Q: What does r2SCAN + spin-orbit coupling give for Fr2HF (space group I41/amd)?
A: The valence-band spin splitting is 0.00 meV, the valence-band spin-splitting coefficient α is 0.00 eV Å, the spin splitting of the conduction band is 0.00 meV and the conduction-band spin-splitting coefficient α is 0.00 eV Å.

Task: estimate the HSE06 result for Sc₈CTe₃Se₃ (space group #166).
Answer: computed energy gap 0.00 eV

Q: What does r2SCAN give for GaNi₄Y₂Si₃ (space group #115)?
A: The shear modulus is 68.5 GPa, the elastic modulus (E) is 177 GPa, the ν is 0.30, the crystallographic density Dx is 6.29 g cm⁻³, the B is 144 GPa and the universal anisotropy is 0.36.

Task: estimate the r2SCAN+rVV10 result for CdBaK₂As₂ (space group #26).
Answer: electron occupation of the 4s subshell per arsenic atom 1.8, occupied As 4s band centre relative to the VBM -9.41 eV, electron occupation of the 4p subshell per arsenic atom 4.8 and occupied As 4p band centre relative to the VBM -1.17 eV

Q: What does r2SCAN+rVV10 give for Tl4Ce3S8 (space group R-3m)?
A: The mh* (ab plane) is 1.1 m0 and the mh* along c is 3.1 m0.

Q: What does r2SCAN+rVV10 give for MgSr₂As₂ (space group #36)?
A: The hydrostatic pressure coefficient of the energy gap is -24.3 meV/GPa, the computed volumetric deformation potential of the energy gap is 1.06 eV, the computed V(∂Eg^dir/∂V) is -3.72 eV and the B is 43.5 GPa.

Task: estimate the r2SCAN result for Fe₂Y₃Ge₃ (space group #63).
Answer: ΔEf -0.66 eV atom⁻¹

Task: estimate the r2SCAN result for Ga₂InPd₂ (space group #164).
Answer: ħω_p 5.59 eV, Fermi velocity vF (rms) 8.74 ×10⁵ m/s, ρλ 14.7 ×10⁻¹⁶ Ω m², minimum plasma frequency 5.05 eV, Drude plasma energy (maximum over directions) 5.85 eV and resistivity scaling figure of merit ρλ for the best axis 13.7 ×10⁻¹⁶ Ω m²

Task: estimate the r2SCAN result for ScPd2Al (space group P63/mmc).
Answer: ħω_p 4.96 eV, Fermi velocity vF (rms) 4.87 ×10⁵ m/s, ρλ 10.8 ×10⁻¹⁶ Ω m², minimum plasma frequency 3.92 eV, Drude plasma energy (maximum over directions) 5.41 eV and resistivity scaling figure of merit ρλ for the best axis 9.32 ×10⁻¹⁶ Ω m²

Q: What does r2SCAN+rVV10 give for LuH₂Br (space group #166)?
A: The in-plane electron effective mass m*ab is 0.78 m0 and the electron effective mass along c is 0.93 m0.

Q: What does r2SCAN give for CrCa₄N₄ (space group #2)?
A: The DOS effective mass md* of the conduction band is 1.2 m0, the conduction band effective density of states Nc at 300 K is 3.4e+19 cm^-3, the energy of the next same-spin conduction band above the lowest conduction band is 0.08 eV, the hole mass is 5.7 m0, the density of states effective mass of holes is 7.1 m0 and the effective density of states in the valence band at 300 K is 4.7e+20 cm^-3.

Task: estimate the r2SCAN result for RhPdGaAl (space group P4mm).
Answer: partial DOS of Rh 4d states at EF per eV and Rh atom 0.48, partial DOS of Pd 4d states at EF per eV and Pd atom 0.21, partial DOS of Ga 4s states at EF per eV and Ga atom 0.030, partial DOS of Ga 4p states at EF per eV and Ga atom 0.24 and partial DOS of Al 3p states at EF per eV and Al atom 0.20

Task: estimate the r2SCAN result for AlGaZnSe₄ (space group #82).
Answer: C16 -0.1 GPa

Task: estimate the r2SCAN result for Al₂₈Ta (space group #217).
Answer: C11 150 GPa, C12 62.4 GPa and C44 10.6 GPa

Q: What does HSE06 give for K₃CrO₆H₆ (space group #167)?
A: The computed energy gap is 4.64 eV.

Task: estimate the r2SCAN+U shifted to the HSE06 gap result for Dy2NiMnO6 (space group P21/c).
Answer: principal index of refraction at λ = 589 nm with vibration direction 18° from c 2.38, refractive index at 589 nm in a direction 17° from the a axis 2.41 and nb(589 nm) 2.44

Task: estimate the r2SCAN result for Cr₄W (space group #87).
Answer: shear modulus 122 GPa, elastic modulus (E) 285 GPa, ν 0.16, crystallographic density Dx 9.75 g cm⁻³, B 141 GPa and universal anisotropy 0.23

Q: What does r2SCAN give for In₃MgCa₆ (space group #11)?
A: The electron occupation of the 5s subshell per indium atom is 1.6, the band center ε_5s − EF of occupied In states is -5.24 eV, the electron occupation of the 5p subshell per indium atom is 3.2 and the band center ε_5p − EF of occupied In states is -1.42 eV.

Q: What does r2SCAN+rVV10 give for BiAuCaSr (space group #216)?
A: The Ca–Au nearest-neighbor distance is 3.35 Å, the Sr–Au nearest-neighbor distance is 3.35 Å and the Sr–Bi nearest-neighbor distance is 3.35 Å.

Q: What does r2SCAN+U give for FeCu₆O₈ (space group #225)?
A: The net magnetization is 0.25 T and the DOS spin polarization at EF is 7 %.

Q: What does r2SCAN give for HfTiFe (space group Imma)?
A: The ΔEf is -0.13 eV atom⁻¹.

Q: What does r2SCAN+U+rVV10 shifted to the HSE06 gap give for MnCeI₆ (space group #162)?
A: The computed onset energy in excess of the band gap Eg is 0.21 eV, the optical absorption edge at 10 μm⁻¹ (direct transitions only) is 1.80 eV, the optical absorption coefficient for vertical transitions at a wavelength of 589 nm is 14 per μm and the theoretical maximum power conversion efficiency of a 0.5 μm thick solar cell from direct absorption is 25.1 %.

Q: What does r2SCAN give for TiCaGeO₅ (space group #15)?
A: The compression modulus is 123 GPa.

Q: What does r2SCAN+rVV10 give for CH₃NH₃AsO₂·H₂O (space group #4)?
A: The electron occupation of the 4p subshell per arsenic atom is 1.8, the occupied As 4p band centre relative to the VBM is -3.63 eV, the electron occupation of the 2p subshell per oxygen atom is 5.0, the occupied O 2p band centre relative to the VBM is -3.28 eV, the electron occupation of the 2p subshell per nitrogen atom is 3.8 and the occupied N 2p band centre relative to the VBM is -7.31 eV.